Computed values

Cu at a Σ = 19 (116)[1-10] symmetric tilt GB in body-centred cubic Mo, Mo-site substitution at the site of greatest compression, GB area per solute 0.61 nm² by DFT (r2SCAN) (remark: this method missed its lab check) -> segregation energy relative to a substitutional site in bulk Mo (negative = favorable segregation) -1.39 eV